Computed values

According to ωB97X-D3(BJ), the reactant complex of the gas-phase ligand exchange SnCl2 + AlH3 → SnHCl + AlH2Cl (singlet) has a ΔS with respect to the free reactants at 298 K and 1 bar of -132.4 J/(mol K), a tin–aluminum interatomic distance for the additional bond joining the reactants of 2.73 angstrom, a Mayer bond order of the additional Sn–Al bond between the two reactants of 0.52 and an overall charge on the first reactant's atoms by Hirshfeld (stockholder) partitioning of 0.00 e.
According to ωB97X-D3(BJ), the product complex of the gas-phase silylation RhCl3 + SiH4 → Rh(SiH3)Cl2 + HCl (singlet) (remark: a ground state's spin is unsure) has a ΔS with respect to the free reactants at 298 K and 1 bar of -127.3 J/(mol K).
According to ωB97X-D3(BJ), the pre-reactive complex for the silylation reaction Al(CH3)2Cl + SiH2Cl2 → Al(SiHCl2)(CH3)Cl + CH4 in the gas phase (singlet) has a ΔS with respect to the free reactants at 298 K and 1 bar of -158.0 J/(mol K), an aluminum–chlorine interatomic distance for the additional bond joining the reactants of 2.55 angstrom, a Mayer bond order of the additional Al–Cl bond between the two reactants of 0.32 and an overall charge on the first reactant's atoms by Hirshfeld (stockholder) partitioning of -0.17 e.
At the ωB97X-D3(BJ) level, the exit-channel complex of the gas-phase TiBr4 + Zn(C2H5)2 → Ti(C2H5)Br3 + Zn(C2H5)Br ligand exchange (singlet) shows a ΔS with respect to the free reactants at 298 K and 1 bar of -167.2 J/(mol K), a titanium–carbon interatomic distance for the additional bond joining the reactants of 2.51 angstrom, a Mayer bond order of the additional Ti–C bond between the two reactants of 0.24, a titanium–hydrogen interatomic distance for the additional bond joining the reactants of 2.17 angstrom, a Mayer bond order of the additional Ti–H bond between the two reactants of 0.16 and a bromine–zinc interatomic distance for the additional bond joining the reactants of 2.44 angstrom.
According to ωB97X-D3(BJ), an intermediate of the gas-phase ligand exchange Cu(iPr-amd) + AlH3 → CuH + AlH2(iPr-amd) (singlet, with both the old and the new bonds; iPr-amd: N,N'-diisopropylacetamidinate) has a ΔS with respect to the free reactants at 298 K and 1 bar of -178.5 J/(mol K), a copper–aluminum interatomic distance for the additional bond joining the reactants of 2.41 angstrom, a Mayer bond order of the additional Cu–Al bond between the two reactants of 0.44 and an overall charge on the first reactant's atoms by Hirshfeld (stockholder) partitioning of 0.27 e.
At the ωB97X-D3(BJ) level, an intermediate of the gas-phase reaction Hf(CH3O)(MeCp)2(CH3) + cyclo[NHSiH2NHSiH2] → Hf(NHSiH2NHSiH2OCH3)(MeCp)2(CH3) (singlet, with both the old and the new bonds; second reactant: a molecular model of a silazane ring of two Si; surface modeled: silicon nitride) (remark: a structure keeps a stray imaginary mode) shows a ΔS with respect to the free reactants at 298 K and 1 bar of -225.0 J/(mol K).
At the ωB97X-D3(BJ) level, the product complex of the gas-phase silylation Ru(acac)2(CO)2 + SiH4 → Ru(SiH3)(acac)(CO)2 + Hacac (singlet; Hacac: acetylacetone (enol), acac: acetylacetonate) shows a ΔS with respect to the free reactants at 298 K and 1 bar of -128.5 J/(mol K) and an overall charge on the first reactant's atoms by Hirshfeld (stockholder) partitioning of 0.02 e.
At the ωB97X-D3(BJ) level, the reactant-side complex (MoOF4 + Si(CH3)(OSiH3)3 → MoO(CH3)F3 + SiF(OSiH3)3, gas phase) (singlet; second reactant: a molecular model of a methyl; surface modeled: a low-k organosilicate) shows a ΔS with respect to the free reactants at 298 K and 1 bar of -186.6 J/(mol K), a molybdenum–oxygen interatomic distance for the additional bond joining the reactants of 2.40 angstrom, a Mayer bond order of the additional Mo–O bond between the two reactants of 0.22 and an overall charge on the first reactant's atoms by Hirshfeld (stockholder) partitioning of -0.03 e.
At the ωB97X-D3(BJ) level, the pre-reaction complex of the gas-phase protolysis NbBr5 + CH3OH → Nb(CH3O)Br4 + HBr (singlet) shows a ΔS with respect to the free reactants at 298 K and 1 bar of -150.7 J/(mol K) and an overall charge on the first reactant's atoms by Hirshfeld (stockholder) partitioning of -0.17 e.
According to ωB97X-D3(BJ), the exit-channel complex of the gas-phase VOCl3 + Zn(C2H5)2 → VO(C2H5)Cl2 + Zn(C2H5)Cl ligand exchange (singlet) has a ΔS with respect to the free reactants at 298 K and 1 bar of -162.1 J/(mol K) and an overall charge on the first reactant's atoms by Hirshfeld (stockholder) partitioning of -0.33 e.
According to ωB97X-D3(BJ), the reactant complex of the gas-phase abstraction Ru(dmbd)(CO)3 + H → Ru(CH3C(CH2)C(CH2)CH2)(CO)3 + H2 (doublet; dmbd: 2,3-dimethylbutadiene) has a ΔS with respect to the free reactants at 298 K and 1 bar of -79.4 J/(mol K), a ruthenium–hydrogen interatomic distance for the additional bond joining the reactants of 1.63 angstrom, a Mayer bond order of the additional Ru–H bond between the two reactants of 0.81, an overall charge on the first reactant's atoms by Hirshfeld (stockholder) partitioning of 0.11 e and a net spin population on the first reactant fragment of 0.99.
According to ωB97X-D3(BJ), the pre-reaction complex of the gas-phase protolysis MoO2Br2 + HCOOH → MoO2(HCOO)Br + HBr (singlet) has a ΔS with respect to the free reactants at 298 K and 1 bar of -165.7 J/(mol K) and an overall charge on the first reactant's atoms by Hirshfeld (stockholder) partitioning of -0.09 e.